First-principles data

With rev-vdW-DF2//r2SCAN+rVV10, we obtain for the reaction O-HfCl3* + OH → O-HfCl2(OH)* + Cl (ligand's substitution by a radical; following O-H* + HfCl4 → O-HfCl3* + HCl; the grafted Hf is bonded to one O and one OH of the surface) on hydroxylated α-cristobalite SiO₂(101) with 4.9 single silanols per nm² (cell cross-section 1.63 nm² parallel to the surface) (remark: not checked against measurements; a lower path may exist; the saddle may be that of another motion) an apparent activation energy (TS relative to the separated reactants) of -0.98 eV and a barrier for the back reaction of the adsorbed products of 0.01 eV.
With PBE0-D3(BJ) on r2SCAN+rVV10 geometries, we obtain for the reaction Si-C + H2O → Si-OH + H-C of one molecule with one Si-C bond in a-SiBCN containing 8 at.% H (Si₂₈B₂₄N₅₄C₈H₁₀ cell) (for one 1.93 Å Si–C bond selected for low transition-state energy, attacked Si coordinated by 3 N and 1 C, leaving C by 2 B and 2 Si, at 95°, 112° and 129° to the breaking bond) (remark: barely checked against measurements; the glass is a bond-switching model; other bonds change too; this glass's gap and easiest reactions may be those of defects; probably about 0.2 eV too low, to judge by coupled cluster on molecules; a higher saddle may lie on the way) a transition-state energy relative to the gas-phase molecule and pristine glass of -0.40 eV and an activation energy E_a from the lowest-energy pre-reaction state at the bond of 0.26 eV.
Calculations on the reaction N-H* + MoO2Cl2 → N-MoO2Cl* + HCl at a full inhibitor layer of hexafluoroacetylacetone (enol) (bound by Hhfac + NH2* → C5HO2F6* + NH3; 1.7 per nm²), less one molecule per cell, on amorphous Si₃N₄ with surface densities of 4.3 NH₂ and 4.3 NH per nm² (cell footprint 1.16 nm²) with optB88-vdW//r2SCAN+rVV10 (remark: not checked against measurements; from a constrained structure, not a true saddle; its edge-sharing tetrahedra may be unusually reactive; one patch of a glass that a learned potential made; the slab has a lower form) yield an apparent barrier (transition state vs. separated reactants) of -0.17 eV and an activation barrier from the adsorbed state of 1.04 eV.
With optB88-vdW//r2SCAN+rVV10, we obtain for the reaction HfCp(NMe2)3 → C11H22HfN3* + H* (by C-H scission; HfCp(NMe2)3 = (cyclopentadienyl)tris(dimethylamido)hafnium) at a full inhibitor layer of butanoic acid (bound by nPrCOOH → C4H7O2* + ½ H2; 6.3 per nm²) on bare Ru(0001) (1.57 nm² cell) (remark: not checked against measurements; a surface atom is drawn up, over an unknown barrier; from a constrained structure, not a true saddle) an apparent barrier (transition state vs. separated reactants) of 7.24 eV, an activation barrier from the adsorbed state of 8.05 eV and a TS energy on the inhibited surface relative to that on the uninhibited surface, each at its best site of 9.42 eV.
With rev-vdW-DF2//r2SCAN+rVV10, we obtain for the reaction O-H* + MoF6 → O-MoF5* + HF at a full inhibitor layer of ethanol (bound by EtOH + OH* → C2H5O* + H2O; 5.4 per nm²) on amorphous Al2O3 with 7.2 OH per nm² (1.11 nm² cell) (remark: not checked against measurements; from a constrained structure, not a true saddle; one patch of a glass that a learned potential made; the slab has a lower form) an apparent barrier (transition state vs. separated reactants) of 0.26 eV, an activation barrier from the adsorbed state of 0.58 eV and a TS energy on the inhibited surface relative to that on the uninhibited surface, each at its best site of 1.10 eV.
Calculations on the reaction Hf(NMe2)4 → Hf(NMe2)3* + NMe2* (Hf(NMe2)4 = tetrakis(dimethylamido)hafnium) at a full inhibitor layer of butanethiol (bound by BuSH → C4H9S* + ½ H2; 6.1 per nm²), less one molecule per cell, on clean (111) surface of copper (cell footprint 1.48 nm²) with rev-vdW-DF2//r2SCAN+rVV10 (remark: not checked against measurements; a surface atom is drawn up, over an unknown barrier; from a constrained structure, not a true saddle; its electronic state is in doubt) yield an apparent barrier (transition state vs. separated reactants) of 3.61 eV and an activation barrier from the adsorbed state of 4.20 eV.
Calculations on the reaction Hf(NMe2)4 → C8H23HfN4* + H* (by C-H scission; Hf(NMe2)4 = tetrakis(dimethylamido)hafnium) at a full inhibitor layer of acetic acid (bound by AcOH → C2H3O2* + ½ H2; 7.4 per nm²), less one molecule per cell, on clean (110) surface of tungsten (cell footprint 1.48 nm²) with r2SCAN+rVV10 (remark: not checked against measurements) yield an apparent barrier (transition state vs. separated reactants) of 1.66 eV, an activation barrier from the adsorbed state of 2.20 eV and a TS energy on the inhibited surface relative to that on the uninhibited surface, each at its best site of 5.28 eV.
Calculations on the reaction O-H* + Ru(tmm)(CO)3 → O-Ru(CO)3(tmm·H)* (Ru(tmm)(CO)3 = tricarbonyl(trimethylenemethane)ruthenium) at a full inhibitor layer of acetic acid (bound by AcOH + OH* → C2H3O2* + H2O; 4.5 per nm²), less one molecule per cell, on hydroxylated m-ZrO₂(1̄11) surface (4.5 bridging OH/nm²) (cell footprint 1.33 nm²) with ωB97M-V//r2SCAN+rVV10 (remark: not checked against measurements) yield an apparent barrier (transition state vs. separated reactants) of 1.09 eV, an activation barrier from the adsorbed state of 2.10 eV, a TS energy on the inhibited surface relative to that on the uninhibited surface, each at its best site of 0.65 eV and a reaction energy from the separated reactants to the adsorbed products of 0.01 eV.
Calculations on the reaction O-H* + HfCl4 → O-HfCl3* + HCl at a full inhibitor layer of butylamine (bound by BuNH2 + OH* → C4H10N* + H2O; 4.2 per nm²), less one molecule per cell, on a-HfO₂ with an OH site density of 6.7 sites/nm² (cell footprint 1.19 nm²) with HSE06-D3(BJ)//r2SCAN+rVV10 (remark: not checked against measurements; an unconfirmed saddle; one patch of a glass that a learned potential made) yield an apparent barrier (transition state vs. separated reactants) of -1.09 eV, an activation barrier from the adsorbed state of 1.14 eV and a TS energy on the inhibited surface relative to that on the uninhibited surface, each at its best site of 0.67 eV.